When the recoil ejection of F from the surface of aluminum (100) (clean starting surface, added fluorine coverage 3.1 nm⁻²) (PKA: outermost F with 1 F–Al bond to the surface, E_PKA = 8.192 eV, direction: outward normal, cell: 1.27 nm², temperature: 0 K, one trajectory) is calculated with r2SCAN molecular dynamics, the F rise (t = 6.17 fs) is 0.53 angstrom, the F rise (t = 13.57 fs) is 1.06 angstrom, the F rise (t = 21.19 fs) is 1.51 angstrom, the F rise (t = 32.42 fs) is 2.04 angstrom, the F rise (t = 45.57 fs) is 2.57 angstrom and the F rise (t = 57.59 fs) is 3.01 angstrom.